First-principles data

TPSS predicts that Pb6SeSTe4 in Cmmm, #65 (remark: doubtful: it includes the strain energy of another functional's geometry) has an enthalpy of mixing ΔH_mix from the I4/mmm end members Pb3SeTe2 and Pb3STe2 of 0.664 meV atom⁻¹.